First-principles data

| crystal | theory | remark | edge-diffusion jump rate per path along the base of the step at 25 °C [s⁻¹] | edge-diffusion jump rate per path along the base of the step at 100 °C [s⁻¹] | edge-diffusion jump rate per path along the base of the step at 250 °C [s⁻¹] | edge-diffusion jump rate per path along the base of the step at 400 °C [s⁻¹] |
|---|---|---|---|---|---|---|
| a single Mg adatom at an A step (with a square microfacet) of Pd(111) | transition-state theory on r2SCAN+rVV10 with PBEsol's prefactor | this method missed its lab check on barriers; the slab's magnetism may be an artefact | 3.3e+07 | 3.6e+08 | 5.6e+09 | 2.6e+10 |
| lone Zr adatom at a step of W(110) whose edge runs along a close-packed row | transition-state theory on r2SCAN+rVV10 | this method missed its lab check on barriers; the slab's magnetism may be an artefact | 300 | 30000 | 5.5e+06 | 9.9e+07 |